Simulation summary

## monoclinic C12H4Br4O2 (P2_1/c)
r²SCAN+rVV10 results
number of electrons in occupied 2p states per C atom: 2.5
centroid of the occupied C 2p PDOS (E_VBM = 0): -5.20 eV
number of electrons in occupied 1s states per H atom: 0.7
centroid of the occupied H 1s PDOS (E_VBM = 0): -6.14 eV
number of electrons in occupied 2p states per O atom: 4.6
centroid of the occupied O 2p PDOS (E_VBM = 0): -3.44 eV

## rhombohedral Na3Y3MnS8 (R-3m)
r²SCAN shifted to the HSE06 gap results
index of refraction at 589 nm for light polarized perpendicular to the c-axis: 2.61
refractive index at 589 nm for light polarized along c: 2.40

## RbEr2Cu3Se5 (Cmcm)
DFT-r2SCAN results
mean atoms-in-molecules (AIM) charge on Rb: 0.81 e
mean atoms-in-molecules (AIM) charge on Er: 1.87 e
mean atoms-in-molecules (AIM) charge on Cu: 0.35 e
mean atoms-in-molecules (AIM) charge on Se: -1.12 e

## monoclinic LiUNbO6 (P2_1/c)
DFT-r2SCAN results
ΔE_f: -3.0 eV/atom

## tetragonal Zr2Cu2Si2AsP (P4mm)
DFT-r2SCAN results
calculated band-gap energy: 0.0 eV

## tetragonal Ba2Pt4AgGe3 (P-4m2)
DFT-r2SCAN results
DOS at the Fermi level (SOC included): 0.53 per eV per atom

## orthorhombic Bi(SeO3)Cl (Pnma)
DFT-r2SCAN results
number of electrons in occupied 6s states per Bi atom: 1.9
centroid of the occupied Bi 6s PDOS (E_VBM = 0): -8.03 eV
number of electrons in occupied 6p states per Bi atom: 1.3
centroid of the occupied Bi 6p PDOS (E_VBM = 0): -3.55 eV
number of electrons in occupied 4p states per Se atom: 2.1
centroid of the occupied Se 4p PDOS (E_VBM = 0): -4.65 eV

## monoclinic Y4NiTeSe2 (P2/m)
r²SCAN+rVV10 results
CIELAB lightness L*: 60
CIE a*: 6
b*: -1
C*: 6

## VB4O7 (Cmcm)
DFT-HSE06 results
calculated smallest direct gap: 3.76 eV

## orthorhombic La3Co2Zn9 (Immm)
DFT-r2SCAN results
average Bader volume of La: 22.3 Å3
average Bader volume of Co: 16.6 Å3
average Bader volume of Zn: 18.0 Å3

## Mg5Ag6Au (Immm)
DFT-r2SCAN results
real part of the relative permittivity at 633 nm: -12
ε_2 at 633 nm: 7.6

## tetragonal SbPCl4F6 (P4/n)
r²SCAN+rVV10 results
electron density-of-states effective mass: 2.5 m_e
effective density of states at the conduction band edge at room temperature: 1e+20 per cm³
CB1–CB2 separation: 0.16 eV
valence-band hole effective mass: 12 m_e
hole DOS mass m_dh: 18 m_e
effective DOS N_v (T = 300 K): 1.9e+21 per cm³